GFN1-xTB (tight binding) predicts that Ge3Si (P-3m1) (+1% biaxial strain in the (11-20) plane) has a strain energy of 1.965 meV per atom and a mean in-plane stress σ∥ (positive = tensile) of 1.312 GPa.
Stillinger-Weber (force field) gives HgCdS2 (P3m1) (under biaxial strain of -1.2% in the (10-10) plane) a strain energy of 2.758 meV per atom and a mean in-plane stress σ∥ (positive = tensile) of -1.489 GPa.
PET-OMat-S+D3(BJ) (machine-learned potential) predicts that Ni3CdCs4F12 (R-3m) (under biaxial strain of +1.2% in the (0001) plane) has a strain energy of 1.269 meV per atom and a mean in-plane stress σ∥ (positive = tensile) of 0.979 GPa.
GGA-PBEsol gives HfTiO4 (hafnium titanate) (C2/m) (under uniaxial strain of +3% in the [010] direction, other dimensions fixed) a strain energy of 11.20 meV per atom and a longitudinal stress in uniaxial tension (+) or compression (−) of 9.591 GPa.
GGA-PBEsol predicts that ZrHf3O8 (P-4m2) (under biaxial strain of -0.8% in the (100) plane) has a strain energy of 1.440 meV per atom and a mean in-plane stress σ∥ (positive = tensile) of -2.526 GPa.
PET-MAD-S 1.6 (machine-learned potential) predicts that Zn4SeTe3 (R3m) (-1.5% [0001] uniaxial strain) has a strain energy of 1.615 meV per atom and a longitudinal stress in uniaxial tension (+) or compression (−) of -1.264 GPa.
MACE-MPA-0 (machine-learned potential) predicts that AgCuMn2Sb2 (P-4m2) (-0.75% biaxial strain in the (001) plane) has a strain energy of 0.456 meV per atom and a mean in-plane stress σ∥ (positive = tensile) of -0.529 GPa.
SevenNet-0+D3(BJ) (machine-learned potential) predicts that Ga4AsSb3 (Amm2) (-1% uniaxial strain along [010]) has a strain energy of 0.399 meV per atom and a longitudinal stress in uniaxial tension (+) or compression (−) of -0.463 GPa.
r²SCAN gives Cd2Mg2SeTe3 (Cm) (under uniaxial strain of +1.6% in the [001] direction, other dimensions fixed) a strain energy of 1.367 meV per atom and a longitudinal stress in uniaxial tension (+) or compression (−) of 0.940 GPa.
PET-OMAD-S (machine-learned potential) gives Cu (Fm-3m) (+2% biaxial strain in the (001) plane, other dimensions held) a strain energy of 8.583 meV per atom and a mean in-plane stress σ∥ (positive = tensile) of 5.690 GPa.
PET-OMat-S (machine-learned potential) predicts that V5B2Si (I4/mcm) (under biaxial strain of +1.6% in the (100) plane, other dimensions fixed) has a strain energy of 9.201 meV per atom and a mean in-plane stress σ∥ (positive = tensile) of 7.917 GPa.
PET-MAD-S 1.6 (machine-learned potential) gives a sheet of WMoS4 (+1.5% uniaxial strain in its plane, at right angles to a shortest lattice vector) a strain energy of 2.654 meV per atom and a uniaxial stress (tension positive) of 1.904 N/m.